First-principles data

Y(0001)/CaF₂(110) (fluorite type) stack by r2SCAN+rVV10 with HSE06 band edges => Φ_Bn 2.30 eV
TiAl/InGaAs₂(110) interface by r2SCAN with HSE06 band edges (remark: this method failed a lab check: a barrier's change between two contacts on one III–V crystal; this method failed a lab check: a barrier's change between two nitrides or other such compounds on Si or Ge) => Φ_Bn -0.101 eV, Φ_Bp 0.620 eV
Ca₅Ge₃/Si(110) interface by r2SCAN with HSE06 band edges => Φ_Bn 0.606 eV, Φ_Bp 0.513 eV
Zr/CdS(0001) interface by r2SCAN with HSE06 band edges (remark: this method failed a lab check: a barrier's change between two contacts on one III–V crystal; this method failed a lab check: a barrier's change between two nitrides or other such compounds on Si or Ge) => Φ_Bn -0.503 eV, Φ_Bp 2.67 eV
fcc Pt(100)/orthorhombic SrBi₂Ta₂O₉(100) interface by r2SCAN+rVV10 with HSE06 band edges (remark: this method failed a lab check: a barrier's change between two metals on one substrate) => Φ_Bn 1.55 eV, Φ_Bp 2.19 eV [measured: Pt on SrBi2Ta2O9: Schottky barrier for electrons 1.2 eV (PECVD film on Pt/Ti/SiO2/Si, bismuth titanate layer at interface, Schottky emission leakage current)]
orthorhombic Ir₂Si(010)/cubic ZnS(110) interface by r2SCAN+rVV10 with HSE06 band edges (remark: this method failed a lab check: a barrier's change between two metals on one substrate) => Φ_Bn 1.80 eV, Φ_Bp 1.60 eV
P63/mmc Ti(0001) on F-43m AlSb(110), fit 3 by r2SCAN+rVV10 with HSE06 band edges (remark: this method failed a lab check: a barrier's change between two metals on one substrate) => Φ_Bn 0.822 eV, Φ_Bp 0.732 eV [measured: Ti on AlSb: Schottky barrier for holes 0.53 eV (p-type)]
monoclinic TiO(001)/cubic Ar(110) interface by r2SCAN+rVV10 with HSE06 band edges (remark: this method failed a lab check: a barrier's change between two metals on one substrate) => Φ_Bn 2.95 eV, Φ_Bp 7.46 eV
I4/mmm MoSi2(101) on C2/m AlNbO4(001) by r2SCAN+rVV10 with HSE06 band edges (remark: this method failed a lab check: a barrier's change between two metals on one substrate) => Φ_Bn 0.584 eV, Φ_Bp 4.53 eV
Mo/Cd₂SeTe(110) interface by r2SCAN with HSE06 band edges (remark: this method failed a lab check: a barrier's change between two contacts on one III–V crystal; this method failed a lab check: a barrier's change between two nitrides or other such compounds on Si or Ge) => Φ_Bn -0.400 eV, Φ_Bp 1.50 eV
tetragonal Mo₃B₂(110)/cubic C(110) interface, lattice match 2 by r2SCAN+rVV10 with HSE06 band edges (remark: this method failed a lab check: a barrier's change between two metals on one substrate) => Φ_Bn 4.11 eV, Φ_Bp 1.20 eV
fcc Pt(111)/rhombohedral InF₃(011̄2) interface, lattice match 2 by r2SCAN+rVV10 with HSE06 band edges (remark: this method failed a lab check: a barrier's change between two metals on one substrate) => Φ_Bn 1.82 eV, Φ_Bp 4.62 eV
P63/mmc Ti3Al(0001) on P-3m1 MgBr2(0001) by r2SCAN+rVV10 with HSE06 band edges (remark: this method failed a lab check: a barrier's change between two metals on one substrate) => Φ_Bn 0.915 eV, Φ_Bp 4.54 eV
Mo(110)/ScPO₄(100) (zircon type) stack by r2SCAN+rVV10 with HSE06 band edges => Φ_Bn 1.92 eV
fcc Au(111)/cubic C(111) interface by r2SCAN+rVV10 with HSE06 band edges (remark: this method failed a lab check: a barrier's change between two metals on one substrate) => Φ_Bn 4.16 eV, Φ_Bp 1.14 eV [measured: Au on C (diamond): Schottky barrier for holes 1.71 eV (300 K)]
film of a-ZrO₂ on 4H-SiC by r2SCAN with hybrid band edges (remark: a learned potential made the glass; this method failed a lab check: barrier for electrons) => conduction band discontinuity (ZrO₂ relative to 4H-SiC) 0.266 eV [measured: the interface of ZrO2 with SiC (4H): conduction band offset 1.6 eV (ZrO2's edge is the higher)]
amorphous Si0.7Mg0.3O1.7 on GaN by r2SCAN with hybrid band edges (remark: a learned potential made the glass; this method failed a lab check: barrier for electrons) => conduction band discontinuity (Si₀.₇Mg₀.₃O₁.₇ relative to GaN) 3.73 eV
W/BAs(001) interface by r2SCAN with HSE06 band edges (remark: this method failed a lab check: a barrier's change between two contacts on one III–V crystal; this method failed a lab check: a barrier's change between two nitrides or other such compounds on Si or Ge) => Φ_Bn 1.24 eV, Φ_Bp 0.518 eV
fcc Au(111)/cubic Cs₂TeCl₆(111) interface by r2SCAN+rVV10 with HSE06 band edges (remark: this method failed a lab check: a barrier's change between two metals on one substrate) => Φ_Bn 1.39 eV, Φ_Bp 1.80 eV
fcc Cu(111)/4H SiC(101̄0) interface by r2SCAN+rVV10 with HSE06 band edges (remark: this method failed a lab check: a barrier's change between two metals on one substrate) => Φ_Bn 1.84 eV, Φ_Bp 1.31 eV
monolayer PtSe2 on Rh(111) by r2SCAN+rVV10 with HSE06 band edges (remark: this method failed a lab check: a barrier's change between two contacts, against spectra) => Φ_Bn 1.15 eV, Φ_Bp 0.587 eV
Ti₃SiC₂/ZnS(110) interface by r2SCAN with HSE06 band edges (remark: this method failed a lab check: a barrier's change between two contacts on one III–V crystal; this method failed a lab check: a barrier's change between two nitrides or other such compounds on Si or Ge) => Φ_Bn 1.05 eV, Φ_Bp 2.31 eV
hexagonal Hf(0001)/hexagonal Li₃P(101̄0) interface, lattice match 2 by r2SCAN+rVV10 with HSE06 band edges (remark: this method failed a lab check: a barrier's change between two metals on one substrate) => Φ_Bn -0.184 eV, Φ_Bp 1.47 eV
Nb/BeTe(001) interface by r2SCAN with HSE06 band edges (remark: this method failed a lab check: a barrier's change between two contacts on one III–V crystal; this method failed a lab check: a barrier's change between two nitrides or other such compounds on Si or Ge) => Φ_Bn 1.90 eV, Φ_Bp 0.505 eV
hexagonal Sr(0001)/rhombohedral NaRhO₂(101̄4) interface by r2SCAN+rVV10 with HSE06 band edges (remark: this method failed a lab check: a barrier's change between two metals on one substrate) => Φ_Bn 2.11 eV, Φ_Bp 1.14 eV
L21 Co₂FeAl(110)/tetragonal InGaAs₂(112) [zincblende (110)] interface by r2SCAN+rVV10 with HSE06 band edges (remark: this method failed a lab check: a barrier's change between two metals on one substrate) => Φ_Bn -0.288 eV, Φ_Bp 0.848 eV
Cmcm YGe(010) on Fm-3m K2O(111) by r2SCAN+rVV10 with HSE06 band edges (remark: this method failed a lab check: a barrier's change between two metals on one substrate) => Φ_Bn 0.703 eV, Φ_Bp 2.51 eV
Re(0001)/In₂O₃(110) (bixbyite structure) stack by r2SCAN+rVV10 with HSE06 band edges => Φ_Bn -0.214 eV
D03 LaMg₃(111)/tetragonal MgF₂(101) interface, lattice match 2 by r2SCAN+rVV10 with HSE06 band edges (remark: this method failed a lab check: a barrier's change between two metals on one substrate) => Φ_Bn 1.65 eV, Φ_Bp 7.98 eV
trigonal NiTe₂(0001)/trigonal MgI₂(0001) interface by r2SCAN+rVV10 with HSE06 band edges (remark: this method failed a lab check: a barrier's change between two metals on one substrate) => Φ_Bn 1.94 eV, Φ_Bp 2.20 eV
orthorhombic V₂B₃(010)/rock-salt MgO(100) interface, lattice match 2 by r2SCAN+rVV10 with HSE06 band edges (remark: this method failed a lab check: a barrier's change between two metals on one substrate) => Φ_Bn 2.28 eV, Φ_Bp 4.41 eV
cubic Fe(110)/SiO₂(100) [P4₁2₁2] interface by r2SCAN+rVV10 with HSE06 band edges (remark: this method failed a lab check: a barrier's change between two metals on one substrate) => Φ_Bn 3.32 eV, Φ_Bp 4.24 eV